Calculated properties

## HfZrO4 [Pc], N on O's site, polar orthorhombic phase, Hf and Zr in alternate (001) planes, charge +2, spin 1/2, on the O site with 2 Hf and 1 Zr at a mean 2.11 Å, about C1 symmetry, nucleus: O with 2 Hf at 2.12 to 2.28 Å and 2 Zr at 2.16 to 2.20 Å, 2.52 Å from the atom with the most spin
DFT-HSE06 results
integrated p spin density inside the atomic PAW sphere: 0.010 electrons

## a free-standing (110) film of 8 cation layers cut from monoclinic (P21/c) HfO2, with 1 × (O replaced by NH) on each face per 38 Å² cell
HSE06 on r2SCAN+rVV10 geometries results
remark: this method missed its lab check; sensitive to the arrangement of H; the k-mesh can miss a band edge
E_vac − E_VBM(bulk) averaged over both surfaces: 6.56 eV

## a-InGaZnO4, O atom (neighbours Ga at 1.78 Å (which has 4 O), In at 2.07 Å (6 O), In at 2.36 Å (6 O); 2.98 Å from the defect) at an O vacancy holding two H (charge 0; as two H on metals; the missing O was bonded to 2 In and 1 Zn; nearest metals In at 2.0 Å, In at 2.4 Å, Zn at 3.2 Å, Ga at 3.3 Å and Ga at 3.6 Å)
r2SCAN ΔSCF results
remark: not checked against measurements; a learned potential made the glass
EB(O 1s) − ⟨EB(O 1s, defect-free film)⟩: -0.43 eV

## α-cristobalite SiO2(101) with 4.9 Q3 silanols (single Si-OH) per nm², reaction O-Hf(OiPr)3* + H2O → O-Hf(OH)(OiPr)2* + iPrOH (co-reactant's ligand exchange; following O-H* + Hf(OiPr)4 → O-Hf(OiPr)3* + iPrOH; the grafted Hf is bonded to one O and one OH of the surface), lateral cell area of 1.63 nm²
transition-state theory on RPBE//r2SCAN+rVV10 results
remark: r2SCAN+rVV10 missed its lab check on barriers; the products lie above the transition state; the reference surface relaxed to a lower form
decadic logarithm of the rate per available site in 1/s, from the gas phase over the barrier, at 1 Torr and 300 °C: 0.1
decadic logarithm of the rate per available site in 1/s, from the gas phase over the barrier, at 1 Torr and 400 °C: 0.4
log k (base 10, s⁻¹) referenced to the adsorbed state, T = 100 °C: 6.7
log k (base 10, s⁻¹) referenced to the adsorbed state, T = 200 °C: 7.9
log k (base 10, s⁻¹) referenced to the adsorbed state, T = 300 °C: 8.7
log k (base 10, s⁻¹) referenced to the adsorbed state, T = 400 °C: 9.3

## interstitial O in amorphous In-Ga-Zn-O with an In:Ga:Zn atomic ratio of 3:1:1, at a site where it rests at charge 0 as a peroxide ion, with O bonded to Ga at 1.97 Å, In at 2.19 Å, and O bonded to Zn at 2.01 Å, In at 2.20 Å, Fermi level at the conduction band minimum, against ½O2
HSE06 (relaxed in HSE06) results
remark: a learned potential made the glass; not checked against measurements, and a related check on crystals missed; one site in one model; a lower form of another sort isn't counted
formation energy in charge state -1: 1.16 eV

## a 3-atom Rh cluster on bare RuAl(110), lowest form found, unreacted with the surface
DFT-PBEsol results
remark: the same calculation in r2SCAN+rVV10 missed its lab check
average adatom–adatom binding energy per atom of the cluster, isolated-adatom reference (positive = attractive): 0.36 eV
detachment energy of one atom to an isolated adatom: 0.73 eV
energy per atom relative to the bulk metal: 0.60 eV
Eb = (E_slab + n E_atom − E_cluster/slab)/n: 6.07 eV

## Sn-doped rutile TiO2 (6 Sn replacing Ti in 8 formula units), one SQS realization, zero-stress geometry, s.g. Cm, axes in the parent rutile setting with a ≤ b
DFT-PBEsol results
remark: the same calculation in r2SCAN+rVV10 missed its lab check; functionals disagree on whether it's polar; undoped rutile TiO2 comes out much too soft
frequency of the soft mode polarized along a: 83 cm^-1
soft-mode frequency along the b axis: 83 cm^-1
soft TO mode frequency for E ∥ c: 373 cm^-1
relative contribution of the soft mode to the lattice dielectric constant along a: 0.29
soft-mode fraction of the ionic dielectric constant along b: 0.29
relative contribution of the soft mode to the lattice dielectric constant along c: 0.70

## perovskite SrTiO3:La,N (1 La_Sr + 1 N_O per 8 f.u.), stress-free P1 structure, lowest-energy arrangement identified
DFT-PBEsol results
remark: not checked against measurements
wavenumber of the lowest-lying optic mode at the Brillouin-zone centre (40-atom cell, no LO–TO splitting): 49 cm^-1
highest optic-mode wavenumber at the Brillouin-zone centre (cell of 40 atoms, LO–TO splitting omitted): 843 cm^-1

## the reaction Ru(acac)2(CO)2* → Ru(acac)(CO)2* + acac* on Ru(0001) precovered with 5.7 NH per nm², 1.59 nm² cell, acac: acetylacetonate
harmonic transition-state theory on optB88-vdW//rev-vdW-DF2 results
remark: the same calculation in rev-vdW-DF2 missed its lab check on clean surfaces' barriers; DFT didn't follow the whole path; may be too fast, as any rise to the separated fragments isn't counted
log10(kf/s⁻¹) at 200 °C: 6.7
log10(kf/s⁻¹) at 300 °C: 8.0
log10(kf/s⁻¹) at 400 °C: 9.0

## clean (110) facet of Mo, reaction MoCp2H2 → C10H11Mo* + H* (by C-H scission; MoCp2H2 = bis(cyclopentadienyl)dihydridomolybdenum) at a full inhibitor layer of acetylacetone (enol) (bound by Hacac → C5H7O2* + ½ H2; 3.3 per nm²), less one molecule per cell,, slab cell with a surface area of 1.54 nm²
r2SCAN+rVV10 results
transition-state Bader charge of the reacting C atom: -0.47 e
transition-state Bader charge of the reacting H atom: -0.12 e

## CHClBr⁻ + I dissociation channel of electron attachment to an isolated CHClBrI molecule
B2GP-PLYP-D3(BJ)//ωB97X-D3(BJ) results
remark: not checked against measurements
thermodynamic threshold (T = 0 K): 0.43 eV

## La2TeI2 [R-3m], at the r2SCAN equilibrium geometry
r2SCAN with spin–orbit coupling results
remark: without dispersion, so weakly bound layers or chains may lie too far apart
G/A (ballistic) across (0001): 0.0128 ×10¹⁵ S/m²
G/A (ballistic) across (10-10): 0.260 ×10¹⁵ S/m²
G/A (ballistic) across (11-20): 0.258 ×10¹⁵ S/m²
G/A (ballistic) across (10-11): 0.258 ×10¹⁵ S/m²